Computed values

We ran r2SCAN-L on hexagonal Al4SiC4 and found that its harmonic mean of the directional hole effective masses is 1.098 m_0.
When lead scandium tantalum oxide (Pmm2) is calculated with GGA-PBEsol (remark: doubtful), the harmonic mean of the directional hole effective masses is 0.527 m_0.
We ran r²SCAN on NaAlS2 (R-3m) (remark: doubtful) and found that its harmonic mean of the directional hole effective masses is 0.795 m_0.
We ran r²SCAN on Pb3Sn3S4Se2 (P3m1) (remark: doubtful: the gap is so narrow that the bands may be inverted) and found that its harmonic mean of the directional hole effective masses is 0.171 m_0.